Computed values

Formula & Symmetry & Theory & V/N [Å^3/atom] \\
\hline
CsKHgO2 & I4mm & r²SCAN & 26 \\